Computed values

| Crystal | Space group | System | Method | Remark | Result |
|---|---|---|---|---|---|
| Sr6GeO8 | #225 | - | r2SCAN+D3(BJ)-ATM | - | mean high-frequency relative permittivity 3.425; long-wavelength index of refraction (isotropic average) 1.851; ne − no 0.000 |
| CaMg2Se3 | #164 | - | AK13 | - | mean high-frequency relative permittivity 4.973; long-wavelength index of refraction (isotropic average) 2.230; ne − no 0.011 |
| CsBeCl3 | C2/m | - | DFT-PBEsol | - | mean high-frequency relative permittivity 2.669; long-wavelength index of refraction (isotropic average) 1.634 |
| Ba2Ca2SiGeS8 | Pm | - | DFT-PBEsol | - | mean high-frequency relative permittivity 5.280; long-wavelength index of refraction (isotropic average) 2.298 |
| K2CaSnO4 | #10 | - | DFT-r2SCAN | - | mean high-frequency relative permittivity 3.337; long-wavelength index of refraction (isotropic average) 1.827 |
| Cs2Ge2TeSeS4 | P1 | - | r2SCAN+D3(BJ)-ATM | - | mean high-frequency relative permittivity 4.071; long-wavelength index of refraction (isotropic average) 2.018 |
| MgBeGe2P4 | #82 | (001) biaxial strain, ε = -1.2% | DFT-PBEsol | doubtful | mean high-frequency relative permittivity 10.72; long-wavelength index of refraction (isotropic average) 3.273 |
| K2PbSeSO8 | #160 | - | DFT-PBEsol | - | mean high-frequency relative permittivity 3.170; long-wavelength index of refraction (isotropic average) 1.780; ne − no -0.110 |
| Cs3RbTe4 | #6 | - | DFT-PBEsol | doubtful | mean high-frequency relative permittivity 6.173; long-wavelength index of refraction (isotropic average) 2.485 |
| La4Se3SPo2 | #8 | - | DFT-r2SCAN | - | mean high-frequency relative permittivity 7.505; long-wavelength index of refraction (isotropic average) 2.740 |
| Ba2SrH3O3Br3 | #146 | - | DFT-r2SCAN | - | mean high-frequency relative permittivity 3.029; long-wavelength index of refraction (isotropic average) 1.740; ne − no -0.044 |
| KGeP | P3m1 | - | DFT-PBEsol | doubtful | mean high-frequency relative permittivity 9.691; average lattice thermal conductivity at room temperature 5.745 W/mK; κ_lat ⊥ c at room temperature 6.707 W/mK; lattice thermal conductivity in the c direction at room temperature 3.821 W/mK; directionally averaged lattice thermal conductivity at room temperature without isotope scattering 5.939 W/mK; long-wavelength index of refraction (isotropic average) 3.113 |
| Na2LiAg3C6 | #155 | uniaxial strain ε = +0.75% along [11-20] | r2SCAN+D3(BJ)-ATM | - | mean high-frequency relative permittivity 3.572; long-wavelength index of refraction (isotropic average) 1.890 |
| Li2AgSO4F | #111 | - | DFT-PBEsol | - | mean high-frequency relative permittivity 2.936; long-wavelength index of refraction (isotropic average) 1.714 |
| KNaTeBr6 | #149 | uniaxial strain ε = +0.5% along [11-20] | DFT-PBEsol | - | mean high-frequency relative permittivity 3.538; long-wavelength index of refraction (isotropic average) 1.881 |
| SrPb2O2Br2 | C2/m | - | DFT-r2SCAN | - | mean high-frequency relative permittivity 4.256; long-wavelength index of refraction (isotropic average) 2.063 |